bare Ru(0001), ordered monolayer of the thiol C8H18S (R-SH → RS* + ½ H2, R = octyl), 3.97 molecules per nm², 1 per cell / rev-vdW-DF2 (remark: this kind of calculation missed its lab check; such changes were mostly too negative) / work function shift ΔΦ on coating -2.16 eV
clean MgO(100), reaction Mg* + Ga(CH3)3(g) → [1 Ga in Mg's place, with 1 CH3 adsorbed]* + Mg(CH3)2(g) at a top Mg atom (originally bonded to 5 O), lateral cell area of 1.41 nm² / r2SCAN+rVV10 (remark: not checked against measurements) / reaction energy for the conversion step 2.81 eV
a-SiO₂ slab with 4.1 surface OH per nm², reaction Ru(acac)2(CO)2 → Ru(acac)2(CO)* + CO (Ru(acac)2(CO)2 = bis(acetylacetonato)dicarbonylruthenium) at a full inhibitor layer of (dimethylamino)trimethylsilane (bound by SiMe3(NMe2) + H* → SiC3H9* + C2H7N; 2.8 per nm²), less one molecule per cell,, lateral cell area: 1.45 nm² / optB88-vdW//r2SCAN+rVV10 (remark: not checked against measurements; one patch of a glass that a learned potential made; the slab has a lower form) / reaction energy from the separated reactants to the adsorbed products 0.52 eV / E(separated products) − E(separated reactants) 0.74 eV
P21/c HfO₂ with 3.12% of the cations replaced by Be, charge-balanced by O vacancies at 1.56% site concentration, Hf₃₁BeO₆₃ SQS supercell, one configuration, matched to the polar phase's (001) plane at 0% biaxial strain, own lowest-energy orientation / r2SCAN+rVV10 / β 98.7 degrees / volume per cation 34.11 Å^3 / mean of the two in-plane normal stresses (positive in tension) 0.5 GPa
a-HfO₂ slab with 6.7 surface OH per nm², HfCl4 adsorbed on a full inhibitor layer of 3-hexyne (bound by hexyne + H* → C6H11*; 2.5 per nm²), less one molecule per cell,, 1.19 nm² slab cell, gas phase at 10 Pa / transition-state theory on optB88-vdW//r2SCAN+rVV10 (remark: not checked against measurements; one patch of a glass that a learned potential made; with estimated vibrations) / log10 of the equilibrium site occupancy (fraction of sites) by the intact molecule at 250 °C, neglecting reactions 0.0
isolated Xe⁰–Xe⁰ atom pair, lowest electronic state obtained, classical binary collision, repulsive part of the potential only, energy in the centre-of-mass frame / scalar-relativistic MP2 (remark: the same calculation in r2SCAN missed its lab check on noble gases' repulsion below 80 eV) / transport cross section at 100 eV 7.05 Å² / transport cross section at 300 eV 4.16 Å²
a-Si₃N₄ with an areal density of 4.3 per nm² for NH₂ and 4.3 per nm² for NH, reaction [C2F3O2]* + Ru(tmm)(CO)3 → [C2F3O2]Ru(tmm)(CO)2* + CO (Ru(tmm)(CO)3 = tricarbonyl(trimethylenemethane)ruthenium) at a full inhibitor layer of CF3COOH (bound by CF3COOH + NH2* → C2O2F3* + NH3; 3.4 per nm²), lateral cell area: 1.16 nm² / optB88-vdW//r2SCAN+rVV10 (remark: not checked against measurements; an unconfirmed saddle; its edge-sharing tetrahedra may be unusually reactive; one patch of a glass that a learned potential made; the slab has a lower form) / apparent activation energy relative to the separated reactants 0.97 eV / E_a from the adsorbed state 1.71 eV
fully strained (unrelaxed in-plane) epitaxial Nb layer on Fe(100) / rev-vdW-DF2 (remark: the same calculation in r2SCAN+rVV10 missed its lab check on wetting; the program warned about an electronic state) / binding energy per atom of the first monolayer relative to free atoms (positive = bound) 7.45 eV